r²SCAN on r²SCAN+rVV10 geometries gives a slab model of the tetragonal Hf₀.₅Zr₀.₅O₂ (001) surface (P42/nmc, free-standing, 8 cation layers) (2 O replaced (2 F for each) per 26 Å² surface cell per side, layer-by-layer Hf/Zr ordering, indices of the 3.6 × 3.6 × 5.2 Å bulk cell) (remark: not checked against measurements; it may have no barrier to the lower form; only metastable) a surface formation energy (mean of both faces, relative to the crystal and free HF and H2O at 0 K) of -1.00 J/m^2, an energy measured from bulk monoclinic (P21/c) and reservoirs of free HF and H₂O at 0 K of -87.4 meV per cation, a reaction energy ΔE_r of the pristine film with HF, releasing H₂O, per O replaced by 2 F (negative if favourable) of -1.946 eV and a magnitude of the vacuum-level step across the film of 0.04 eV.